Computed values

Within hybrid DFT (HSE06), KCd₂InTe₂Se₂ (space group Fmm2) is found to have a mean atomic volume of 34.6 Å³ per atom.
CdHg₂In₃Sb₃S₃ (space group Cm) was studied in MACE-MPA-0 (machine-learned potential), where its mean atomic volume equals 32.1 Å³ per atom.
Within DFT (PBEsol), CaSnS2 (space group P4/mmm) (+3% biaxial strain in the (001) plane) is found to have a mean atomic volume of 24.3 Å³ per atom.
MgB₂GeN₄ (space group I-42m) (pressurized to 8 GPa) was studied in CHGNet 0.3.0 (machine-learned potential), where its mean atomic volume equals 8.3 Å³ per atom.
Pb₂MgSSe₂ (space group Imm2) was studied in HISS, where its mean atomic volume equals 25.3 Å³ per atom.
lead diselenide (PbSe₂) (space group I4/mcm) was studied in LAK, where its mean atomic volume equals 29.0 Å³ per atom.
CrMo₃Ru₂ (space group R-3m) was studied in MACE-MPA-0 (machine-learned potential), where its mean atomic volume equals 14.5 Å³ per atom.
Within PET-OMat-S (machine-learned potential), FePt₂Zn (space group P4/mmm) is found to have a mean atomic volume of 14.3 Å³ per atom.
Ta₄Cu₂Ni (space group Cmmm) was studied in hybrid DFT (HSE06), where its mean atomic volume equals 15.1 Å³ per atom.
Within optPBE-vdW, L12 Pd₃Cu is found to have a mean atomic volume of 14.7 Å³ per atom.
ordered Ba₀.₂₅Sr₀.₇₅Mg (space group Im-3m) was studied in DFT (PBEsol), where its mean atomic volume equals 36.2 Å³ per atom.
Within DFT (PBEsol), GaAl6P7 (space group I-4m2) is found to have a mean atomic volume of 20.4 Å³ per atom.
Within DFT (r2SCAN), HfAu₂Mg (space group P4/mmm) is found to have a mean atomic volume of 18.4 Å³ per atom.
Within vdW-DF3-opt1, TaW3 (space group P4/nmm) is found to have a mean atomic volume of 16.2 Å³ per atom.
Within PET-MAD-S 1.6 (machine-learned potential), Cd3ZnO4 (space group P-43m) is found to have a mean atomic volume of 15.0 Å³ per atom.
Ti4S5Se3 (space group Pm) was studied in BEEF-vdW, where its mean atomic volume equals 22.1 Å³ per atom.